When a surface Hf atom (bonded to 6 O, and to O of the adsorbate; 1.2 Å below the adsorbate-free surface's top heavy atom) beside intact adsorbed CO2 on clean monoclinic HfO₂(001) slab (θ = 0.95 nm⁻²) is calculated with PBEsol ΔSCF on r2SCAN+rVV10 geometries (remark: its lab check passed, but had no case like this; the surface is metastable, as it has a lower form; its calibration, in a metal, may not carry over; less sure for a transition metal in a compound), the binding energy E_b of the hafnium 4f7/2 level with respect to the vacuum level of the surface without adsorbates (calibrated to one measured line) is 22.06 eV.